reaction 1/2 [ScCl3]2(g) + 5/2 SiH2I2(g) → ScSi(s) + 3/2 SiCl2(g) + 5/2 H2(g) + 5 I(g)
functional: optB88-vdW//rev-vdW-DF2
remark: this method missed its lab check, putting depositions too far uphill
electronic reaction energy: 12.15 eV
reaction free energy with each gas at 1 bar (200 °C): 9.00 eV
reaction free energy with each gas at 1 bar (300 °C): 8.37 eV
reaction free energy with each gas at 1 bar (400 °C): 7.74 eV

net reaction Ti(C6H6)2(g) + 18H2(g) = Ti(s) + 12CH4(g)
functional: r2SCAN+rVV10//rev-vdW-DF2
remark: this method missed its lab check, putting depositions too far uphill
electronic reaction energy: -14.31 eV
reaction free energy with each gas at 1 bar (200 °C): -8.29 eV
reaction free energy with each gas at 1 bar (300 °C): -7.62 eV
reaction free energy with each gas at 1 bar (400 °C): -6.88 eV

the reaction Ru(dmpd)2(g) + 8 O3(g) → Ru(s) + 10 CO2(g) + 4 CO(g) + 11 H2(g), dmpd: 2,4-dimethylpentadienyl
functional: optB88-vdW//rev-vdW-DF2
remark: this method missed its lab check, putting depositions too far uphill
electronic reaction energy: -52.85 eV
reaction free energy with each gas at 1 bar (200 °C): -64.89 eV
reaction free energy with each gas at 1 bar (300 °C): -67.00 eV
reaction free energy with each gas at 1 bar (400 °C): -69.12 eV

the reaction Ti(N(CH3)2)3Cp(g) + 2 SiHCl3(g) + 8 H2(g) → TiSi2(s) + 3 HCN(g) + 8 CH4(g) + 6 HCl(g)
functional: r2SCAN+rVV10//rev-vdW-DF2
remark: this method missed its lab check, putting depositions too far uphill
electronic reaction energy: 3.13 eV
reaction free energy with each gas at 1 bar (200 °C): -1.18 eV
reaction free energy with each gas at 1 bar (300 °C): -2.14 eV
reaction free energy with each gas at 1 bar (400 °C): -3.08 eV